Calculated properties

formula; system; method; remark; ΔE_elec(singlet − triplet) [eV]
gaseous V(vinyl)4⁻; triplet, anion of: tetravinylvanadium; ωB97M-V//ωB97X-D3(BJ); the singlet is spin-contaminated, so the true gap is probably about twice this; 0.52